Compound	Space group	Case	experimental value	Theory	Calculated Eg [eV]
cesium chloride CsCl	Pm3̄m	-1.5% (110) biaxial strain	unstrained CsCl (Pm-3m): band gap 8.2 eV	GW (G0W0 from LDA)	7.66